Computed values

According to r²SCAN, LaAuO2 (space group P63/mmc) has a total magnetic moment per atom of 0.00 Bohr magnetons per atom. According to r²SCAN, Ti<sub>6</sub>TlBi(312) (space group Pm-3) has a specific surface energy of 1.63 J/m². According to r²SCAN, the (401) surface of monoclinic Gd2O3 (space group C2/m) has a specific surface energy of 0.99 J/m². According to r2SCANh, of the electrons alone, at long wavelengths, Hf<sub>3</sub>SnO<sub>8</sub> (space group P1) has an optical anisotropy Δn of 0.077 and a refractive index of 2.064. According to DD-RSH-CAM with spin-orbit coupling, HfO<sub>2</sub> (space group P-3m1) has a calculated bandgap energy of 7.99 eV. Experimentally, HfO2 (phase not stated) has a band gap of 5.5 eV (bulk). At the r²SCAN level, tetragonal ordered CdTe0.25Se0.25S0.5 (space group No. 121) shows an a-axis lattice thermal conductivity at room temperature (r2SCAN, phonon BTE) of 5.36 W/m·K, a κ<sub>L</sub> along b at room temperature (r2SCAN, phonon BTE) of 5.36 W/m·K, a lattice thermal conductivity along [001] at room temperature obtained by solving the BTE with r2SCAN force constants of 4.95 W/m·K, a phonon mean free path at 50% cumulative lattice thermal conductivity at room temperature (BTE, r2SCAN) of 200.8 nm, an average lattice thermal conductivity κ<sub>L</sub> at room temperature without isotope scattering (Boltzmann transport equation, r2SCAN) of 5.30 W/m·K and a four-phonon contribution to the total scattering rate of heat-carrying phonons at room temperature (r2SCAN) of 24.7 %. At the r²SCAN level, Ti<sub>3</sub>Nb<sub>2</sub>Mo(30-1) (space group C2/m) shows a specific surface energy of 2.22 J/m². According to PBEsol, Sc<sub>5</sub>SiSe<sub>4</sub> (space group I4/m) (wavelength: 633, thickness: 10) has an average 400–700 nm optical absorption per particle volume for a small spherical nanoparticle in water of 17.4 μm² per μm³, an average 700–1350 nm optical absorption per particle volume for a small spherical nanoparticle in water of 13.9 μm² per μm³ and an average interband ε<sub>2</sub> from 800 to 2500 nm of 6.0. According to r2SCAN+U, BaMn2(PO4)2 (space group R-3) has a formation energy from the elements of -2.71 eV atom⁻¹. At the HSE06 level, Sr<sub>2</sub>(CN<sub>2</sub>)F<sub>2</sub> (space group P-3m1) shows a formation energy from the elements of -2.24 eV atom⁻¹. According to r2SCANh, Li<sub>2</sub>Ba<sub>6</sub>Ti<sub>16</sub>O<sub>39</sub> (space group C2/m) has a formation energy from the elements of -3.37 eV atom⁻¹. According to r²SCAN, the (11-1) surface of Sr2MgGe2N2 (space group P21/m) has a valence band maximum below the vacuum level of 2.98 eV. According to r²SCAN, ErSc(BO<sub>3</sub>)<sub>2</sub> (space group R-3) (remark: 4f levels left out) has a calculated bandgap energy of 5.15 eV. At the r2SCAN+rVV10 level, YWN<sub>2</sub>(111) (space group Pnma) shows a specific surface energy of 2.45 J/m². According to Boltzmann equation in the hybrid HSE06, Mn<sub>3</sub>Ga<sub>2</sub>O<sub>8</sub> (space group C2/m) (remark: without scattering by spins) has a maximum-to-minimum directional phonon thermal conductivity ratio at room temperature from HSE06 of 2.34, a smallest eigenvalue of the HSE06 κ<sub>l</sub> tensor at room temperature of 6.24 W/m·K and an orientationally averaged κ<sub>ph</sub> at room temperature from the BTE with HSE06 force constants of 10.51 W/m·K. At the r²SCAN level, DyPtSn (space group P-62m) shows a bulk modulus K of 122 GPa. At the r2SCAN+rVV10 level, LaGaSe<sub>2</sub> (space group Pm) shows a calculated smallest direct gap of 1.47 eV. At the r²SCAN level, CuNi<sub>3</sub>O<sub>6</sub>(2-11) (space group P-1) shows a valence band maximum below the vacuum level of 6.30 eV. According to r²SCAN, FeCo6Al5 (space group P-3m1) (remark: the magnetic order is undecided) has a total magnetic moment per atom of 0.00 Bohr magnetons per atom. According to r²SCAN, NbCoGe (space group F-43m) has a max. k_t² of 0.4 %, a highest longitudinal piezoelectric charge constant of 2.9 pC/N, a maximum longitudinal piezoelectric stress coefficient of 0.62 C m⁻², a highest e<sub>31</sub>,f of a substrate-clamped film of 0.61 C m⁻², a highest longitudinal piezoelectric g constant of 10.2 mV m/N and a maximum energy harvesting figure of merit e<sub>31</sub>,f²/ε of 1.3 GPa. According to Meep, on r2SCAN, Pd<sub>4</sub>In<sub>3</sub> (space group R-3) has a wire grid polarizer contrast ratio at 365 nm of 20.0 dB and an optical transmission through the wire-grid polarizer (WGP) at 365 nm of 64 %. According to r²SCAN, 3R-CaSi<sub>2</sub> (space group R-3m) has a total magnetic moment per atom of 0.00 Bohr magnetons per atom. At the r²SCAN level, Fe<sub>13</sub>Ga<sub>3</sub> (space group Amm2) shows a smallest principal plasma frequency of 4.13 eV, a largest principal value of the plasma frequency tensor of 4.74 eV, a plasma frequency along the a axis of 4.74 eV, a plasma frequency ω<sub>p</sub> along b of 4.53 eV, an unscreened plasma frequency along c of 4.13 eV and an RMS Fermi velocity v<sub>F</sub>,rms of 3.81 10⁵ m/s. At the r2SCAN+rVV10 level, magnetoplumbite-type SrAl<sub>12</sub>O<sub>19</sub> shows a bulk modulus K of 222 GPa.